We ran rev-vdW-DF2 on clean RuAl(110) with adsorbed CF3 (coverage 1.00 per nm², reacted: split into CF (on Ru) and 2 × F (on Al and Ru), 2 C-F bonds opened) (remark: the same calculation in r2SCAN+rVV10 missed its lab check; other products may be lower) and found that its adsorption energy with surface reaction, referenced to the gas-phase molecule (exothermic negative) is -4.06 eV.

We ran r2SCAN meta-GGA on the O–H complex (O_i–H_i) in zinc-blende Si0.5Ge0.5 (an ordered alloy, charge +1, C1 symmetry, local vibrational mode: the 4th highest of 5 found about its light atoms) (remark: further local modes may be missing) and found that its harmonic vibrational wavenumber is 472 1/cm, its harmonic frequency with the defect's H replaced by D is 463 1/cm, its harmonic vibrational frequency with ¹⁸O substituted for ¹⁶O at the defect O atom is 462 1/cm and its harmonic frequency with one ²⁸Si atom 1.72 Å from the defect's O replaced by ³⁰Si is 466 1/cm.

When an isolated neutral Ga–Sn atom pair (lowest electronic state found) is calculated with scalar-relativistic r2SCAN, the energy of the highest occupied orbital at an internuclear distance of 0.3 Å is -4.54 eV, the energy of the highest occupied orbital at an internuclear distance of 0.35 Å is -2.78 eV, the energy of the highest occupied orbital at an internuclear distance of 0.4 Å is -4.94 eV, the energy of the highest occupied orbital at an internuclear distance of 0.45 Å is -1.04 eV, the energy of the highest occupied orbital at an internuclear distance of 0.5 Å is -2.37 eV and the energy of the highest occupied orbital at an internuclear distance of 0.6 Å is -2.36 eV.

We ran r2SCAN + a Boltzmann size-effect model on NbPd2 (space group Immm, #71) ((100) top surface, current in that plane and perpendicular to [010], single crystal with fully diffuse surfaces) (remark: not checked against measurements; its bulk resistivity comes from a calculation that missed its lab check) and found that its thin-film resistivity at 295 K and 5 nm thickness is 30.6 μΩ-cm, its thin-film resistivity at 295 K and 10 nm thickness is 25.8 μΩ-cm and its thin-film resistivity at 295 K and 20 nm thickness is 23.2 μΩ-cm.